First-principles data

formula	symmetry	system	functional	remark	result
β-Si3N4	P63/m	C on Si's site next to Ge on Si's site, net spin 0 μB at charge -2 and 1 μB at charge -3, in a metastable form at charge -2	r²SCAN	one charge is never the lowest (negative U); such values missed their lab check	ΔE_rel at q = -2, initial geometry q = -3 1.42 eV
alpha-Al2O3	No. 167	Te dopant on an O site (Te_{O}), total spin moment of 0 μB in the 0 charge state and 1 μB in the -1 charge state	HSE	one charge is never the lowest (negative U); from an extrapolated curve; such values missed their lab check	ΔE_rel at q = -1, initial geometry q = 0 2.70 eV
OZn	-	Mg-Si pair (Mg_{Zn}–Si_{Zn}), charge +2, Cs symmetry, atom: the defect's Mg, with 4 O as neighbours	r²SCAN	further local modes may be missing	maximum eigenvalue of the atom's 3×3 on-site Hessian block (all other atoms frozen) 15.1 eV/Å²; on-site IFC (intermediate axis, other atoms fixed) 14.1 eV/Å²; self-force constant along the softest principal axis with the rest of the lattice frozen 10.4 eV/Å²
1.5% biaxially tensile-strained SiO2/Si(001) stack	-	O atom (bonded to 2 Si at 1.60 to 1.62 Å with an angle of 149°; 4.3 Å from the defect's centre; 4.2 Å into the amorphous SiO2 from the other interface) at interstitial H (charge -1; 5.3 Å into the amorphous SiO2 from the interface) in a stack	HSE	one small model of the interface	q_O (IAO, ground state) -0.93 e
bare Pt(111)	-	Si atom (in C3H9Si; bonded to 3 C, and to Pt of the surface) of reacted SiHMe3 (split into C3H9Si (on Pt) and H (on Pt)), coverage 0.94 per nm²	r2SCAN ΔSCF on r2SCAN+rVV10 geometries	its lab check passed, but had no case like this; other products may be lower	binding energy of the Si 2p3/2 photoemission line (zero at the Fermi level, calibrated using one measured line) 99.12 eV
adsorbed CH2NH2 splitting into adsorbed CH2 and NH2 on θ-CuAl2(101) (Al/Cu-terminated)	-	-	harmonic transition-state theory on optB88-vdW//rev-vdW-DF2	the same calculation in rev-vdW-DF2 missed its lab check on barriers	log10(kf/s⁻¹) at 200 °C 1.2; log10(kf/s⁻¹) at 300 °C 3.5; log10(kf/s⁻¹) at 400 °C 5.1; log10(k_rev/s⁻¹) at 300 °C, per site at unit coverages -1.4
bare GaN(000-1)-2×2 surface with Ga adatoms	-	reaction PH3(g) → PH2* + H* (dissociative adsorption; PH2 goes to the Ga adatom and H to the N rest atom) at an adatom and the nearest rest atom (bare Ga and bare N), 1.05 nm² surface cell	HSE06-D3(BJ)//r2SCAN+rVV10	not checked against measurements	energy change on going from the separated reactants to the product -3.52 eV
monoclinic Ga2O3	-	Fe-Li pair (Fe_{Ga}–Li_{Ga}), charge 0, spin 5/2, on the Ga site with 4 O at a mean 1.84 Å and the Ga site with 6 O at a mean 2.00 Å, about C1 symmetry, nucleus: O with 1 Li at 2.00 Å and 2 Ga at 2.01 to 2.02 Å, 4.3 Å from the atom with the most spin	HSE	-	¹⁷O isotropic hyperfine coupling constant -9.70 MHz; ¹⁷O anisotropic hfi parameter (A∥ − a)/2 -27.0 MHz; eQV_zz/h at the ¹⁷O nucleus -14.8 MHz; η 0.21; site spin magnetisation (Voronoi-cell integration) 0.925 electrons; site-projected net spin of s character (PAW sphere) 0.013 electrons